Simulation summary

According to HSE06-D3(BJ), the band of the bend of OH bonded to Hf and Si (one mode per cell) at the reacting site before the step O-HfCl3* + H2Se → O-HfCl2(SeH)* + HCl (earlier: HfCl4 binds at O-H and loses Cl as HCl) on (101)-oriented alpha-cristobalite SiO2 with 4.9 Q3 Si-OH surface sites per nm² (in-plane cell area of 1.6 nm²) (remark: such values missed their lab check in r2SCAN+rVV10) has a vibrational frequency in the harmonic approximation of 1125 cm^-1.